Task: estimate the r2SCAN on HSE06 geometries result for the lithium–lithium complex (Li_Ga–Li_Ga) in monoclinic Ga2O3 (charge -1, spin 1/2, on the Ga site with 4 O at a mean 1.84 Å and the Ga site with 4 O at a mean 1.84 Å, about C2 symmetry, nucleus: O with 2 Ga at 1.84 to 1.94 Å and 1 Li at 1.91 Å, with the most spin, mean of 2 alike) (remark: in a test radical the isotropic part was over 25% off the all-electron value).
Answer: isotropic ¹⁷O HFCC -108 MHz and axial component of the ¹⁷O hyperfine tensor, (A∥ − A_iso)/2 -77.0 MHz

Task: estimate the DD-PBE0 on HSE06 geometries result for a cadmium-on-silicon substitution in alpha-quartz SiO2 (charge -1, spin 1/2, about C1 symmetry, nucleus: O with 1 Si at 1.57 Å and 1 Cd at 2.05 Å, 2.97 Å from the atom with the most spin).
Answer: isotropic ¹⁷O HFCC -5.41 MHz, axial component of the ¹⁷O hyperfine tensor, (A∥ − A_iso)/2 -2.33 MHz and spin-up minus spin-down electron count in the atom's Voronoi cell 0.011 electrons

Q: What does r2SCAN on HSE06 geometries give for the yttrium–yttrium complex (Y_Hf–Y_Hf) in monoclinic HfO2 (charge -1, spin 1/2, about C1 symmetry, nucleus: O with 3 Hf at 2.05 to 2.16 Å, 2.63 Å from the atom with the most spin) (remark: a lower, rearranged state exists; in a test radical the isotropic part was over 25% off the all-electron value)?
A: The isotropic ¹⁷O HFCC is -22.2 MHz and the axial component of the ¹⁷O hyperfine tensor, (A∥ − A_iso)/2 is -19.6 MHz.

Q: What does DD-PBE0 on HSE06 geometries give for a sodium-on-magnesium substitution in MgO [Fm-3m] (charge 0, spin 1/2, about Cs symmetry, nucleus: O with 6 Mg at 2.08 to 2.12 Å, 2.92 Å from the atom with the most spin) (remark: HSE06, which gave the structure, may spread the hole too far; its structure isn't quite that of the measured centre)?
A: The isotropic ¹⁷O HFCC is -1.29 MHz, the axial component of the ¹⁷O hyperfine tensor, (A∥ − A_iso)/2 is -4.26 MHz, the oxygen-17 quadrupole coupling constant (QCC) is -0.58 MHz and the spin-up minus spin-down electron count in the atom's Voronoi cell is 0.023 electrons.

Task: estimate the HSE06 result for the hydrogen–strontium complex (H_i–Sr_Hf) in ordered Hf0.5Zr0.5O2 [Pc] (polar orthorhombic phase, Hf and Zr in alternate (001) planes, charge 0, spin 1/2, about C1 symmetry, nucleus: O with 1 O at 2.08 Å, 2 Zr at 2.21 to 2.31 Å and 2 Hf at 2.23 to 2.24 Å, 2.08 Å from the atom with the most spin) (remark: this charge is never the stable one).
Answer: isotropic ¹⁷O HFCC -73.8 MHz, axial component of the ¹⁷O hyperfine tensor, (A∥ − A_iso)/2 -58.9 MHz, oxygen-17 quadrupole coupling constant (QCC) -5.38 MHz, quadrupole asymmetry parameter 0.32, spin-up minus spin-down electron count in the atom's Voronoi cell 0.357 electrons and s-orbital spin population in the atom's PAW sphere 0.011 electrons

Task: estimate the DD-PBE0 on HSE06 geometries result for the nitrogen–gallium complex (N_O–Ga_Zn) in wurtzite ZnO [P63mc] (charge +1, spin 1/2, about Cs symmetry, nucleus: O with 4 Zn at 1.93 to 2.00 Å, 3.31 Å from the atom with the most spin, mean of 2 alike).
Answer: isotropic ¹⁷O HFCC -1.20 MHz, axial component of the ¹⁷O hyperfine tensor, (A∥ − A_iso)/2 -3.82 MHz, oxygen-17 quadrupole coupling constant (QCC) -0.58 MHz and spin-up minus spin-down electron count in the atom's Voronoi cell 0.019 electrons

Task: estimate the r2SCAN on HSE06 geometries result for Mg on Zr's site next to Nb on Zr's site in monoclinic ZrO2 [P21/c] (charge -2, spin 1/2, about C1 symmetry, nucleus: O with 3 Zr at 2.15 to 2.26 Å and 1 Nb at 2.21 Å, 2.21 Å from the atom with the most spin) (remark: in a test radical the isotropic part was over 25% off the all-electron value).
Answer: isotropic ¹⁷O HFCC -1.51 MHz and axial component of the ¹⁷O hyperfine tensor, (A∥ − A_iso)/2 -2.76 MHz

Q: What does r2SCAN on HSE06 geometries give for a rhodium-on-aluminum substitution in alpha-Al2O3 (charge +2, spin 1, about C1 symmetry, nucleus: O with 1 Rh at 1.84 Å and 3 Al at 1.93 to 2.11 Å, 1.84 Å from the atom with the most spin) (remark: in a test radical the isotropic part was over 25% off the all-electron value)?
A: The isotropic ¹⁷O HFCC is -19.1 MHz and the axial component of the ¹⁷O hyperfine tensor, (A∥ − A_iso)/2 is -11.7 MHz.

Task: estimate the PBEsol on HSE06 geometries result for the zirconium–nitrogen complex (Zr_La–N_O) in hexagonal La2O3 [P-3m1] (charge +3, spin 1/2, on the O site with 4 La at a mean 2.39 Å, about C1 symmetry, nucleus: O with 1 Zr at 2.14 Å and 4 La at 2.70 to 2.94 Å, 2.73 Å from the atom with the most spin).
Answer: isotropic ¹⁷O HFCC -6.05 MHz, axial component of the ¹⁷O hyperfine tensor, (A∥ − A_iso)/2 -4.99 MHz, oxygen-17 quadrupole coupling constant (QCC) 1.04 MHz and spin-up minus spin-down electron count in the atom's Voronoi cell 0.032 electrons

Q: What does r2SCAN on HSE06 geometries give for an yttrium-on-germanium substitution in rutile GeO2 [P42/mnm] (charge +1, spin 1, about C2v symmetry, nucleus: O with 2 Ge at 1.94 to 1.98 Å and 1 Y at 2.32 Å, with the most spin, mean of 2 alike) (remark: in a test radical the isotropic part was over 25% off the all-electron value)?
A: The isotropic ¹⁷O HFCC is -37.9 MHz and the axial component of the ¹⁷O hyperfine tensor, (A∥ − A_iso)/2 is -47.4 MHz.

Task: estimate the PBEsol on HSE06 geometries result for a rhenium-on-tin substitution in tetragonal rutile SnO2 (charge +2, spin 1/2, about D2h symmetry, nucleus: O with 1 Re at 1.90 Å and 2 Sn at 2.21 Å, 1.9 Å from the atom with the most spin, mean of 2 alike).
Answer: isotropic ¹⁷O HFCC 0.08 MHz, axial component of the ¹⁷O hyperfine tensor, (A∥ − A_iso)/2 1.48 MHz, oxygen-17 quadrupole coupling constant (QCC) 2.86 MHz and spin-up minus spin-down electron count in the atom's Voronoi cell -0.008 electrons

Task: estimate the HSE06 result for the oxygen–magnesium complex (O_C–Mg_C) in C [Fd-3m] (charge 0, spin 1, about Cs symmetry, nucleus: O with 2 C at 1.42 Å and 1 Mg at 1.73 Å, part of the defect, 2.08 Å from the atom with the most spin) (remark: the ground state is unsure).
Answer: isotropic ¹⁷O HFCC -87.5 MHz, axial component of the ¹⁷O hyperfine tensor, (A∥ − A_iso)/2 -7.44 MHz, oxygen-17 quadrupole coupling constant (QCC) -12.4 MHz, quadrupole asymmetry parameter 0.58, spin-up minus spin-down electron count in the atom's Voronoi cell 0.098 electrons and s-orbital spin population in the atom's PAW sphere 0.018 electrons

Task: estimate the PBEsol on HSE06 geometries result for a technetium-on-titanium substitution in tetragonal SrTiO3 (charge 0, spin 3/2, about C1 symmetry, nucleus: O with 2 Ti at 1.88 to 2.04 Å and 2 Sr at 2.66 to 2.70 Å, 4.4 Å from the atom with the most spin) (remark: some of the distortion may be the host's own).
Answer: isotropic ¹⁷O HFCC -0.11 MHz, axial component of the ¹⁷O hyperfine tensor, (A∥ − A_iso)/2 -0.53 MHz, oxygen-17 quadrupole coupling constant (QCC) -0.45 MHz and spin-up minus spin-down electron count in the atom's Voronoi cell 0.009 electrons

Q: What does r2SCAN on HSE06 geometries give for the zirconium–zinc complex (Zr_In–Zn_In) in c-In2O3 (charge +1, spin 1/2, on the In site with 6 O at a mean 2.19 Å and the In site with 6 O at a mean 2.19 Å, about C1 symmetry, nucleus: O with 4 In at 2.15 to 2.27 Å, 2.66 Å from the atom with the most spin) (remark: in a test radical the isotropic part was over 25% off the all-electron value)?
A: The isotropic ¹⁷O HFCC is -17.7 MHz and the axial component of the ¹⁷O hyperfine tensor, (A∥ − A_iso)/2 is -19.4 MHz.

Q: What does DD-PBE0 on HSE06 geometries give for the hydrogen–fluorine complex (H_i–F_O) in zircon-type HfSiO4 (charge +1, spin 1/2, about C1 symmetry, nucleus: O with 1 Si at 1.60 Å and 2 Hf at 2.20 to 2.24 Å, 2.61 Å from the atom with the most spin) (remark: this charge is never the stable one)?
A: The isotropic ¹⁷O HFCC is -8.04 MHz, the axial component of the ¹⁷O hyperfine tensor, (A∥ − A_iso)/2 is -3.81 MHz, the oxygen-17 quadrupole coupling constant (QCC) is 3.42 MHz and the spin-up minus spin-down electron count in the atom's Voronoi cell is 0.020 electrons.

Task: estimate the PBEsol on HSE06 geometries result for La on Zr's site next to Y on Zr's site in ZrSiO4 [I41/amd] (charge 0, spin 1, about C1 symmetry, nucleus: O with 1 Si at 1.65 Å and 2 Zr at 2.12 to 2.89 Å, with the most spin) (remark: the defect's images may have set the spin's place).
Answer: isotropic ¹⁷O HFCC -14.8 MHz, axial component of the ¹⁷O hyperfine tensor, (A∥ − A_iso)/2 -34.2 MHz, oxygen-17 quadrupole coupling constant (QCC) -6.25 MHz and spin-up minus spin-down electron count in the atom's Voronoi cell 0.431 electrons

Q: What does r2SCAN on HSE06 geometries give for N on O's site next to N on O's site in cubic Y2O3 [Ia-3] (charge +3, spin 1/2, about C1 symmetry, nucleus: O with 4 Y at 2.27 to 2.33 Å, 2.96 Å from the atom with the most spin) (remark: in a test radical the isotropic part was over 25% off the all-electron value)?
A: The isotropic ¹⁷O HFCC is -2.36 MHz and the axial component of the ¹⁷O hyperfine tensor, (A∥ − A_iso)/2 is -1.33 MHz.